Simulation summary

With mBEEF, we obtain for a (0001) slab of Mg3YSc3 intermetallic (~13 Å thick, indexed on the ordered crystal's axes) a density of states N(E) averaged over approximately EF ± 0.2 eV of 1.471 states/eV per atom.
Calculations on the tetragonal iridium palladium germanide IrPdGe(100) surface (No. 129) (film 7.7 angstroms in thickness) with WC yield a density of states N(E) averaged over approximately EF ± 0.2 eV of 0.645 states/eV per atom.